Calculated properties

With PBE0-D3(BJ)//ωB97X-D3(BJ), we obtain for the gas-phase dissociative electron attachment e⁻ + SnMe3(SMe) → SnMe3⁻ + SMe (remark: not checked against measurements) an E<sub>th</sub> (thermochemical, 0 K) of 1.56 eV.
Calculations on Hacac/Pt(111) (Hacac: acetylacetone (enol)) with rev-vdW-DF2 (remark: this method missed its lab check) yield a surface binding energy of the adsorbate, E<sub>b</sub> (negative if bound) of -1.22 eV and a formation energy relative to CH<sub>4</sub>(g), H<sub>2</sub>O(g) and H<sub>2</sub>(g) of 4.08 eV.
Calculations on the etch step *Cu + *F → CuF(g) (the Cu is an adatom, and takes F from the terrace) on Cu(100) with 1.0×10¹⁴ cm⁻² F adsorbed on the terrace (1.01 nm² supercell) with rev-vdW-DF2//r2SCAN+rVV10 (remark: not checked against measurements; a higher saddle may lie on the way) yield an E<sub>act</sub> of 0.22 eV, a reverse reaction barrier with the products still adsorbed of 0.16 eV and an overall barrier including desorption (largest rise from any state to a later one) of 2.74 eV.
With r2SCAN+rVV10, we obtain for a 3-atom Cu cluster on bare NiAl(110) (lowest flat-lying form) a shortest Cu-Cu distance in the cluster of 2.49 angstrom, a d<sub>min</sub> to surface Ni of 2.33 angstrom, a sum of the Bader charges of the cluster atoms of -0.92 e, a sum of the Hirshfeld spin moments of the cluster atoms of 0.0 μ_B and a metal–support adhesion energy of the whole cluster, with the free cluster held in its adsorbed shape (positive if bound) of 7.09 eV.
With harmonic transition-state theory on r2SCAN+rVV10//rev-vdW-DF2, we obtain for SiH<sub>3</sub>CH<sub>2</sub>CHCH<sub>2</sub>(ads) → SiH<sub>2</sub>CH<sub>2</sub>CHCH<sub>2</sub>(ads) + H(ads) on Si-terminated NiSi<sub>2</sub>(111) (remark: the same calculation in rev-vdW-DF2 missed its lab check on barriers) a lg(k<sub>fwd</sub>/s⁻¹) at 200 °C of 5.5, a lg(k<sub>fwd</sub>/s⁻¹) at 300 °C of 6.6, a lg(k<sub>fwd</sub>/s⁻¹) at 400 °C of 7.4, a common logarithm of the rate constant of the back reaction in s⁻¹ per site, at 300 °C and unit coverages of 0.0 and a reactive sticking coefficient at 300 °C (log10) of -1.4.
With HSE06 (partly with r2SCAN force constants) + T-matrix and Boltzmann transport, we obtain for a W<sub>Al</sub> center in zinc-blende AlP (No. 216) (defect charge +1, spin moment 2 μ<sub>B</sub>, concentration 1·10²⁰ cm⁻³, neglecting scattering by free electrons and holes) (remark: the same calculation in r2SCAN missed its lab check on dopants that give free carriers; the defect's scattering is probably a little low; leaves out scattering by the defect's spin or reorientation) a lattice thermal conductivity at 300 K with defect scattering from force-constant changes only of 84.1 W/mK.
With PBEsol ΔSCF on r2SCAN+rVV10 geometries, we obtain for a surface Si atom (bonded to O, Si and Ge, and to O of the adsorbate; 1.4 Å below the adsorbate-free surface's top heavy atom) beside reacted acetylacetone (enol) (inserted into a surface Ge-Si bond) on Si<sub>0.5</sub>Ge<sub>0.5</sub>(100) with Si–OH and Ge–H on every dimer, alternating sides along the dimer row (surface concentration Γ = 0.82 nm⁻²) (remark: one random arrangement of the alloy; other products may be lower) a Si 2p3/2 core-electron binding energy (CEBE) from the adsorbate-free substrate's vacuum level on a scale anchored to one measured line of 105.31 eV and a XPS chemical shift of Si 2p3/2 from the substrate component of 1.54 eV.
Calculations on polar orthorhombic (Pca21) ZrO<sub>2</sub> with Gd on 6.25% of the cation sites and compensating vacancies on 1.56% of the O sites (polar-phase (111) in-plane lattice, ε<sub>∥</sub> = -2%, this phase in its lowest-energy epitaxial orientation, single quasirandom Zr<sub>30</sub>Gd<sub>2</sub>O<sub>63</sub> supercell) with r2SCAN+rVV10 (remark: the best-oriented polar phase is strongly distorted) yield an average Bader charge per Gd atom of 2.22 e, an average Bader charge per Zr atom of 2.69 e and an average Bader charge per O atom of -1.35 e.
With rev-vdW-DF2, we obtain for the band of the Ge-Si stretch of SiH3 bonded to Ge (one mode per cell) at the reacting site before the step SiH3* → SiH* + H2(g) (at two bonded surface atoms (Ge-SiH3 and Ge-H)) on H-terminated Ge(110) (apart from the reaction site) (1.4 nm² surface cell) an average length of the bonds undergoing the stretching vibration of 2.410 angstrom.
With r2SCAN+rVV10, we obtain for a freestanding (001) film of orthorhombic TiO<sub>2</sub> (brookite, space group Pbca) with a thickness of 4 cation layers (clean slab, indexed to a 9.2 × 5.4 × 5.1 Å bulk cell) (remark: not checked against measurements; these methods wrongly put other TiO2 phases below rutile) a formation energy from the bulk rutile polymorph (P42/mnm) of 527.4 meV per cation and a relative energy of the corresponding bulk phase (bulk rutile, P42/mnm, taken as zero) of -15.8 meV per cation.
With HISS, we obtain for a Vac<sub>As</sub> center in zinc-blende GaAs (net magnetization 1 μB (q = 0), 0 μB (q = -1)) (remark: one charge is never the lowest (negative U); one vibration describes it poorly; such barriers missed their lab check, and real ones can be far lower) a classical thermal barrier for electron capture from the 1D configuration-coordinate model, starting charge state 0 of 0.00 eV, a Marcus barrier for electron capture in charge state 0 of 0.00 eV and a Marcus activation energy for hole capture by the defect in charge state -1 of 0.03 eV.
With optB88-vdW//rev-vdW-DF2, we obtain for the reaction SiHCH3* → CH3* + SiH* on Si-terminated C54-TiSi2(111) (remark: the same calculation in rev-vdW-DF2 missed its lab check) a forward activation barrier from the adsorbed reactant of 1.42 eV.